First-principles data

RPBE//r2SCAN+rVV10 predicts that the reaction Ga-O-H* + SiH3(NiPr2) → Ga-O-SiH3* + HNiPr2 (next cycle's ligand exchange; following O-H* + GaMe3 → O-GaMe2* + CH4 and then O-GaMe2* + H2O → O-GaMe(OH)* + CH4 and then O-GaMe(OH)* + H2O → O-Ga(OH)2* + CH4; the grafted Ga is bonded to one O and one OH of the surface) on (101)-oriented alpha-cristobalite SiO₂ with a silanol number of 4.9 OH/nm2 (all single silanols) (1.63 nm² supercell) (remark: not checked against measurements; the reference surface relaxed to a lower form; the starting fragment isn't quite the equation's) has an adsorption energy before reaction (negative if bound) of 0.16 eV, a reaction energy (from the separated reactants to the separated products) of -0.63 eV, a reaction energy (from the separated reactants to the adsorbed products, before desorption) of -0.26 eV and a desorption energy of the gaseous product of -0.37 eV. HSE06-D3(BJ)//r2SCAN+rVV10 gives the reaction AsH3(g) + Cl* → AsH2* + HCl(g) (exchange with a surface group; the two bonds swap partners) at a surface Ge atom on Cl-covered Ge(001)-2×1 (2.56 nm² cell) (remark: not checked against measurements) an adsorption energy before reaction (negative if bound) of -0.20 eV, a reaction energy (from the separated reactants to the separated products) of -0.22 eV, a reaction energy (from the separated reactants to the adsorbed products, before desorption) of -0.30 eV and a desorption energy of the gaseous product of 0.08 eV. r2SCAN+rVV10 gives the reaction Si-H* + Si2Cl6 → Si-Si(SiCl3)Cl2* + HCl (ligand exchange on a hydrogen-ended surface; SiCl3 = trichlorosilyl) on Si(110):H (one H per top-layer Si) (1.25 nm² supercell) (remark: not checked against measurements) an adsorption energy before reaction (negative if bound) of -0.40 eV, a reaction energy (from the separated reactants to the separated products) of 0.75 eV, a reaction energy (from the separated reactants to the separated products, at the best site found) of 0.68 eV, a reaction energy (from the separated reactants to the adsorbed products, before desorption) of 0.55 eV and a desorption energy of the gaseous product of 0.20 eV. HSE06-D3(BJ)//r2SCAN+rVV10 predicts that the reaction O-AlH2(NMe3)* + H2O → O-AlH(OH)(NMe3)* + H2 (co-reactant's ligand exchange; following O-H* + AlH3(NMe3) → O-AlH2(NMe3)* + H2; the grafted Al is bonded to one O and one OH of the surface) on hydroxylated α-Al2O3(0001), with 15.3 bridging OH per nm² (1.37 nm² cell) (remark: not checked against measurements) has an adsorption energy before reaction (negative if bound) of -0.65 eV, a reaction energy (from the separated reactants to the separated products) of -1.07 eV, a reaction energy (from the separated reactants to the separated products, at the best site found) of -1.20 eV, a reaction energy (from the separated reactants to the adsorbed products, before desorption) of -1.19 eV and a desorption energy of the gaseous product of 0.13 eV. RPBE//r2SCAN+rVV10 predicts that the reaction Ta-N-H* + BCl3 → Ta-N-BCl2* + HCl (next cycle's ligand exchange; following N-H* + TaCl5 → N-TaCl4* + HCl and then N-TaCl4* + NH3 → N-TaCl3(NH2)* + HCl and then N-TaCl3(NH2)* + NH3 → N-TaCl2(NH2)2* + HCl and then N-TaCl2(NH2)2* + NH3 → N-TaCl(NH2)3* + HCl and then N-TaCl(NH2)3* + NH3 → N-Ta(NH2)4* + HCl; the grafted Ta is bonded to one NH of the surface) on NH₂/NH-terminated β-Si₃N₄(0001) (6.0 and 6.0 nm⁻², respectively) (1.50 nm² supercell) (remark: not checked against measurements) has an adsorption energy before reaction (negative if bound) of -1.05 eV, a reaction energy (from the separated reactants to the separated products) of -0.20 eV, a reaction energy (from the separated reactants to the separated products, at the best site found) of -0.38 eV, a reaction energy (from the separated reactants to the adsorbed products, before desorption) of -0.92 eV and a desorption energy of the gaseous product of 0.71 eV.